{"compound": "In-substituted SrTiO3 perovskite (2 In replacing Ti, 1 O vacancy, 8-f.u. cell)", "system": "most stable of the configurations tested, unstressed, P1 space group", "method": "r²SCAN+rVV10", "remark": "not checked against measurements", "normalised weight w_O at the valence band edge": 0.97, "relative contribution of Ti orbitals to the CB edge": 0.94}
{"compound": "rutile-type TiO2–GeO2 superlattice with (001) interfaces", "system": "5 + 1 cation planes per period, cell relaxed to zero stress, C2/m", "method": "r²SCAN+rVV10", "remark": "not checked against measurements", "normalised weight w_O at the valence band edge": 0.98, "relative contribution of Ti orbitals to the CB edge": 0.89, "relative contribution of O orbitals to the CB edge": 0.06, "relative contribution of Ge orbitals to the CB edge": 0.05}
{"compound": "NaCl-type MgO", "system": "(001) layer biaxially strained by +1%, I4/mmm space group", "method": "r²SCAN+rVV10", "remark": "not checked against measurements", "normalised weight w_O at the valence band edge": 0.98, "relative contribution of O orbitals to the CB edge": 0.51, "relative contribution of Mg orbitals to the CB edge": 0.49}
{"compound": "anatase polymorph of TiO2 with 1 O-site vacancy and substitution of 2 Ti by Nd per 16 formula units", "system": "most stable of the configurations tested, unstressed, P1 space group", "method": "r²SCAN+rVV10", "remark": "not checked against measurements; 4f levels left out", "normalised weight w_O at the valence band edge": 0.94, "normalised weight w_Ti at the valence band edge": 0.05, "relative contribution of Ti orbitals to the CB edge": 0.96}
{"compound": "rutile TiO2 with 1 Ce for Ti in 8 formula units", "system": "stress-free, space group Cm", "method": "r²SCAN+rVV10", "remark": "not checked against measurements; its symmetry isn't settled", "normalised weight w_O at the valence band edge": 0.98, "relative contribution of Ce orbitals to the CB edge": 0.98}
{"compound": "anatase TiO2:Mg,F (1 Mg replacing Ti, 2 F replacing O, 8-formula-unit cell)", "system": "stress-free Cm structure, most stable atomic arrangement found", "method": "r²SCAN+rVV10", "remark": "not checked against measurements", "normalised weight w_O at the valence band edge": 0.97, "relative contribution of Ti orbitals to the CB edge": 0.98}
{"compound": "a (001) superlattice of anatase TiO2 and HfO2", "system": "1 and 1 cation planes in turn, stress-free, space group C2", "method": "r²SCAN+rVV10", "remark": "not checked against measurements", "normalised weight w_O at the valence band edge": 0.97, "relative contribution of Ti orbitals to the CB edge": 0.92, "relative contribution of O orbitals to the CB edge": 0.05}
{"compound": "anatase-type TiO2 containing 2 oxygen vacancies and 4 Ti-site Al for every 12 formula units", "system": "one quasirandom arrangement, vanishing stress tensor, sp. gr. P1", "method": "r²SCAN+rVV10", "remark": "not checked against measurements", "normalised weight w_O at the valence band edge": 0.94, "normalised weight w_Ti at the valence band edge": 0.06, "relative contribution of Ti orbitals to the CB edge": 0.91, "relative contribution of O orbitals to the CB edge": 0.09}
{"compound": "anatase polymorph of TiO2 with 1 O-site vacancy and substitution of 1 Ti by Ba per 12 formula units", "system": "most stable of the configurations tested, unstressed, P1 space group", "method": "r²SCAN+rVV10", "remark": "not checked against measurements; the anatase cell is partly reconstructed", "normalised weight w_O at the valence band edge": 0.94, "normalised weight w_Ti at the valence band edge": 0.06, "relative contribution of Ti orbitals to the CB edge": 0.93, "relative contribution of O orbitals to the CB edge": 0.07}
{"compound": "Ca-doped SrTiO3 perovskite (4 Ca replacing Sr per 8 f.u.)", "system": "one quasi-random cell, (001) film clamped to the lattice of SrMoO3, space group Pm", "method": "r²SCAN+rVV10", "remark": "not checked against measurements; for one orientation of the dopants", "normalised weight w_O at the valence band edge": 0.98, "relative contribution of Ti orbitals to the CB edge": 0.90, "relative contribution of O orbitals to the CB edge": 0.07}
{"compound": "anatase TiO2 co-doped with 2 Al and 2 Sb on Ti sites per 8 formula units", "system": "most stable ordering identified (C2/m), optimized at zero stress", "method": "r²SCAN+rVV10", "remark": "not checked against measurements", "normalised weight w_O at the valence band edge": 0.97, "relative contribution of Ti orbitals to the CB edge": 0.98}
{"compound": "Zr-substituted anatase TiO2 (3 Zr on Ti sites per 8 formula units)", "system": "one quasirandom arrangement, vanishing stress tensor, sp. gr. P2", "method": "r²SCAN+rVV10", "remark": "not checked against measurements", "normalised weight w_O at the valence band edge": 0.97, "relative contribution of Ti orbitals to the CB edge": 0.94}
{"compound": "rutile TiO2", "system": "(111) film clamped to the lattice of WO2, space group C2/c", "method": "r²SCAN+rVV10", "remark": "not checked against measurements", "normalised weight w_O at the valence band edge": 0.96, "relative contribution of Ti orbitals to the CB edge": 0.94, "relative contribution of O orbitals to the CB edge": 0.06}
{"compound": "rutile modification of TiO2", "system": "(001) film, in-plane strain 25% of that for full clamping to SnO2, space group I212121", "method": "r²SCAN+rVV10", "remark": "not checked against measurements; its symmetry isn't settled", "normalised weight w_O at the valence band edge": 0.96, "relative contribution of Ti orbitals to the CB edge": 0.96}
{"compound": "rutile TiO2 with 2 Ti replaced by Al and 1 oxygen vacancy in a supercell of 8 formula units", "system": "most energetically favorable configuration examined, (110) film with -2% biaxial misfit strain, symmetry Cm", "method": "r²SCAN+rVV10", "remark": "not checked against measurements", "normalised weight w_O at the valence band edge": 0.97, "relative contribution of Ti orbitals to the CB edge": 0.89, "relative contribution of O orbitals to the CB edge": 0.09}
{"compound": "Sn-doped CaTiO3 perovskite (5 Sn replacing Ti per 8 f.u.)", "system": "one quasirandom arrangement, vanishing stress tensor, sp. gr. P1", "method": "r²SCAN+rVV10", "remark": "not checked against measurements", "normalised weight w_O at the valence band edge": 0.94, "relative contribution of Ti orbitals to the CB edge": 0.86, "relative contribution of O orbitals to the CB edge": 0.11}